PBE predicts that W3Pt (Pm-3m, #221) has an elastic constant C44 of 184.7 GPa, a Poisson's ratio (Hill average) of 0.321, a longitudinal speed of sound in a polycrystal of 4.862 km/s, a transverse speed of sound in a polycrystal of 2.495 km/s and an elastic Debye temperature of 331.1 K.

MACE-MPA-0+D3(BJ) (machine-learned potential) predicts that LaGaB2O6 (R3, #146) has an elastic constant C44 of 14.65 GPa, a Poisson's ratio (Hill average) of 0.364, a longitudinal speed of sound in a polycrystal of 5.579 km/s, a transverse speed of sound in a polycrystal of 2.576 km/s and an elastic Debye temperature of 379.7 K.